Calculated properties

PET-OMat-S (machine-learned potential) gives TaSiC2 (P6_3mc) a formation energy of 0.08 eV/atom. r²SCAN+D4 gives neutral H_i in zinc-blende GaN (32-atom host supercell, N-rich regime) (remark: doubtful: it includes the strain energy of another functional's geometry) a formation energy of 3.13 eV. GGA-PBEsol gives CuZnSTe(11-20) (R3m) (slab thickness = 3.8 Å) a density of states within about 0.2 eV of the Fermi level of 0.238 states/eV per atom. MACE-MPA-0 (machine-learned potential) predicts that Nb4CNS2(11-20) (P-3m1) (slab thickness = 5.0 Å) has a surface energy of 1.54 J/m2. DFT-LDA predicts that beta-TiCl3 (P6_3/mcm) has a density of states within about 0.4 eV of the Fermi level of 0.519 states/eV per atom. r²SCAN+D3(BJ) predicts that Nb3CN2 (P-6m2) (remark: doubtful: it includes the strain energy of another functional's geometry) has a formation energy of -1.04 eV/atom. GGA-PBEsol gives rock-salt InP(001) (Fm-3m) (slab thickness = 16.4 Å) a density of states within about 0.2 eV of the Fermi level of 0.577 states/eV per atom. GGA-PBEsol gives the strontium indium cadmium antimonide SrInCdSb2 (P3m1) a density of states within about 0.4 eV of the Fermi level of 0.277 states/eV per atom, an elastic constant C11 of 51.22 GPa, an elastic constant C12 of 56.25 GPa, an elastic constant C13 of 24.88 GPa, an elastic constant C33 of 46.40 GPa and an elastic constant C44 of 24.10 GPa. r²SCAN gives HfGeSi2O8 (I-4m2) a volume of 10.0 Å³/atom. EAM (force field) predicts that the Cu-Pt compound CuPt (P4/mmm) (remark: doubtful: the cell and its end members may not have kept one structure) has an energy of mixing from Cu and Pt in the Fm-3m structure of -207.9 meV/atom. r²SCAN predicts that neutral Te_i in ordered W0.5Mo0.5S0.5Te1.5 (P3m1) (24 atoms per supercell, pure elements as reference) (remark: doubtful: it includes the strain energy of another functional's geometry) has a formation energy of 4.48 eV. GGA-PBE gives Sb_Sn in ordered Sn0.125Si0.875 (P-43m) (1/4 substitution) a substitution energy of 0.38 eV. r²SCAN gives a (11-20)-oriented surface of hafnium tantalum carbide HfTaC2 (R-3m) (slab thickness = 8.0 Å) (remark: doubtful: it includes the strain energy of another functional's geometry) a surface energy of 3.66 J/m2. DFT-LDA gives wurtzite GaP(11-20) (P6_3mc) (slab thickness = 7.7 Å) an ionization energy of 5.68 eV. As measured, GaP (F-43m) has an ionisation energy of 5.83 eV (photothreshold). GGA-PBEsol predicts that In_Sn in barium titanium tin oxide Ba2TiSnO6 (Fm-3m) (1/4 substitution) has a substitution energy of 2.11 eV. DFT-LDA gives neutral V_Zn in ZnSiCl6 (R-3) (32-site supercell) a net spin moment of the cell of 1.979 μB and a largest spin moment on one atom of 0.149 μB.